Calculated properties

Crystal & Case & Method & Remark & Result \\
\hline
gaseous AlMe2(NMe2) & name: (dimethylamido)dimethylaluminium & PBE0-D3(BJ)//ωB97X-D3(BJ) & not checked against measurements; the ion is at best metastable & adiabatic electron affinity EA_ad -0.13 eV; anion VDE 0.51 eV \\
interstitial hydrogen in amorphous indium gallium tin oxide (In:Ga:Sn = 4:1:1) & S1 (155-atom structural model) & DD-PBE0 & a learned potential made the glass; not checked against measurements & thermodynamic transition level (+1/-1) below E$_{C}$ (most favorable site per charge state, only hydride configurations at q = -1) -1.02 eV; CTL (+1/-1) depth from the CBM, most stable site at each charge -0.45 eV \\